Simulation summary

[optPBE-vdW] ordered Zr₁.₅Ti₀.₅ZnN (space group Pm): volume = 15.6 Å³ per atom